DFT results

According to optB86b-vdW, a ZrSSe monolayer on a GaSe monolayer in AbbA CbA stacking, with ZrSSe ordered S-Zr-Se from the bottom (site order bottom to top, uppercase = anion, coherently strained layers) (remark: not checked against measurements; sensitive to the choice of valence shells) has an E − E(AbbA BaC) of -16.36 meV per unit cell and a distance from the top atomic plane of the lower layer to the bottom atomic plane of the upper layer of 3.044 Å.